Simulation summary

[r2SCAN ΔSCF on HSE06 geometries] 1.5% biaxially tensile-strained SiO₂/Si(001) stack, Si atom (bonded to 1 H at 1.68 Å and 4 Si at 2.35 to 2.51 Å; bonded to the added H; 7.8 Å into the Si from the other interface) at interstitial H (charge -1; 8.8 Å into the Si from the interface) in a stack (remark: atoms' shifts narrowly missed their lab check; one small model of the interface; the frozen core made Si's shifts 12% too large in test molecules): Si 2p BE shift (zero at the mean line inside defect-free Si) = -0.48 eV